First-principles data

monoclinic BaIn2Si3O10 (P21/m) was studied in r2SCAN, where its minimum silicon–oxygen bond distance d_min equals 1.60 angstrom, its minimum indium–oxygen bond distance d_min equals 2.11 angstrom and its minimum barium–oxygen bond distance d_min equals 2.69 angstrom.

Co3InGe2 (P6/mmm) was studied in r2SCAN, where its minimum cobalt–germanium bond distance d_min equals 2.41 angstrom and its minimum cobalt–indium bond distance d_min equals 2.59 angstrom.